Calculated properties

formula, space group, case, method, remark, result, measured
Ba5Bi3, P63/mcm, -, r2SCAN+rVV10, -, mass density 6.18 g/cm^3; energy relative to the most stable decomposition products -42 meV/atom; E_coh 3.50 eV atom⁻¹, "density = 6.31 g/cm³ (Mn5Si3 type, X-ray diffraction)"
monoclinic NaCaO2H, "P2_1, No. 4", -, r2SCAN+rVV10, -, net magnetic moment μ 0.00 μB per atom, -
triclinic Ta2SiTe4, "P-1, No. 2", -, r2SCAN+rVV10, -, net magnetic moment μ 0.00 μB per atom, -
orthorhombic Co2MgY2, "Immm, No. 71", -, r2SCAN, -, lowest formation energy of an A_B + B_A antisite defect pair 1.04 eV, -
tetragonal ZrSiO (201), "P4/nmm, No. 129", -, r2SCAN, -, electron work function 4.30 eV, -
Ge4Se3S, P-1, "(001) surface, sites: 1", the study of adsorption in the RPA (on RPBE's orbitals and r2SCAN+rVV10's structures), -, ΔE_ads of CO at the RPA level -0.04 eV, -
orthorhombic NbO5P, "Cmc2_1, No. 36", -, r2SCAN, -, mass density 3.25 g/cm^3; E_coh 6.13 eV atom⁻¹, -
orthorhombic GeIrO4 (310), "Cmmm, No. 65", -, r2SCAN, -, specific surface energy 1.61 J m-2, -
tetragonal ordered ZnGe0.5Si0.5As2, "I-42m, No. 121", -, r2SCAN+rVV10, -, mass density 5.07 g/cm^3; energy relative to the most stable decomposition products 34 meV/atom; E_coh 3.27 eV atom⁻¹, -
orthorhombic VPbO3Cl, "Pnma, No. 62", -, G0W0 from r2SCAN (with r2SCAN's spin-orbit coupling added), -, "computed direct bandgap E_g,dir (G0W0 with SOC) 3.94 eV; computed minimum direct gap minus fundamental gap from G0W0 with spin-orbit coupling 0.22 eV", -
tetragonal YBa2O3F, "P-42_1m, No. 113", NM calculation, r2SCAN, -, mass density 5.47 g/cm^3; E_coh 5.99 eV atom⁻¹, -
trigonal ZnSiN2, "P3m1, No. 156", -, HSE06, -, computed direct gap E_g^dir 4.13 eV; mass density 5.57 g/cm^3; energy relative to the most stable decomposition products 416 meV/atom, -
rhombohedral VBiO3, "R3c, No. 161", -, r2SCAN, -, E_form -1.94 eV atom⁻¹, -
orthorhombic ZnNa2H2Te, "Pmmn, No. 59", -, "an optimally tuned hybrid (PBE-based, with a spin-orbit correction)", -, "computed E_g,dir − E_g,fund (OT hybrid functional) 0.35 eV", -
tetragonal Al2Rh5Mn, "P4/mmm, No. 123", -, r2SCAN, -, net magnetic moment μ 0.00 μB per atom, -
hexagonal PbPt4Sb3, "P6_3/mmc, No. 194", -, revTPSS, -, cell volume per atom 21.2 Å^3/atom, -
rhombohedral AgLuS2, "R-3m, No. 166", -, HSE06, -, computed direct gap E_g^dir 3.56 eV; mass density 5.57 g/cm^3, -
CuAu-ordered Ga0.5Al0.5As, "P-4m2, No. 115", -, DD-r2SCANH with spin-orbit coupling, -, DD-r2SCANH minimum direct gap minus fundamental gap 0.09 eV, -
Pr3Cu4Sn4, Immm, -, r2SCAN, -, cell volume per atom 22.2 Å^3/atom, -
orthorhombic ZnNiCoY2LaSi5S, "Pmmn, No. 59", -, r2SCAN, -, cell volume per atom 17.4 Å^3/atom, -
tetragonal Be3MgTe4, "P-4m2, No. 115", -, an optimally tuned hybrid with spin-orbit coupling, -, computed bandgap 2.98 eV, -
Mg3TeSe2, Cmcm, carriers: holes, HSE06, -, hole mass m_h along the lowest-mass direction with the HSE06 hybrid functional 0.57 mₑ; HSE06 hole effective mass along the heaviest direction 2.24 mₑ; assured valence-band density of states effective mass at the HSE06 level 1.23 mₑ; HSE06 hole complexity factor 1.4; assured p-type complexity factor at the HSE06 level 1.4; minimum same-k energy spacing between the topmost valence band and the next near the valence band maximum in HSE06 0.04 eV, -
V2O5, C2/m, -, r2SCAN+D4, -, compression modulus 31 GPa, V2O5 (Pmmn): bulk modulus = 50 GPa
tetragonal FeNdSi, "P4/nmm, No. 129", -, r2SCAN+rVV10, 4f moments left out, largest local moment 2.41 μB; net magnetization 0.00 T; spin polarization ratio at the Fermi energy (absolute value) 0.00 %; ferromagnetic stabilization energy relative to the lowest competing magnetic order -102 meV per magnetic atom, saturation moment per atom = 0.467 μB (PbFCl type)
CsBa4Ge3, I4/mcm, (213) surface, r2SCAN+rVV10, -, specific surface energy 0.53 J m-2, -
orthorhombic Ti3N4, "Cmmm, No. 65", -, r2SCAN, -, cell volume per atom 10.5 Å^3/atom, -
tetragonal Ta8RbB2Te8, "P4/m, No. 83", -, r2SCAN, -, computed bandgap 0.00 eV, -
K3Ba70(BO3)24P23, P-3m1, -, HSE06, -, computed bandgap 1.50 eV, -
orthorhombic AlLa2Ca2Si3, "Imm2, No. 44", -, PBEsol, -, mean E_vac for a set of vacancies 1.85 eV, -
hexagonal GaRa3N3, "P6_3/m, No. 176", -, r2SCAN, -, cell volume per atom 25.2 Å^3/atom, -
NaPd3Si2, Imma, -, r2SCAN, -, mass density 6.71 g/cm^3; energy relative to the most stable decomposition products -64 meV/atom; E_coh 4.42 eV atom⁻¹; density of states at the Fermi energy 0.21 per eV per atom, "NaPd3Si2 (orthorhombic, Imm2): density = 6.68 g/cm³ (directly measured, not X-ray density)"
orthorhombic Ir3Pd2Te9, "Cmcm, No. 63", -, r2SCAN, -, net magnetic moment μ 0.00 μB per atom, -